| Formula | Space group | Case | Method | Remark | Lowest eigenvalue of the elastic dipole tensor in charge state 0 (positive for lattice expansion) [eV] | Intermediate principal elastic dipole component, charge 0 (sign convention: positive = expansive) [eV] | Maximum eigenvalue of the elastic dipole tensor P_ij for q = 0 (positive = expansive) [eV] |
|---|---|---|---|---|---|---|---|
| 4H-SiC | P63mc | Al on Si's site next to B on Si's site, in its lowest form at each charge | DD-r2SCAN | not checked against measurements | -0.9 | 0.3 | 0.4 |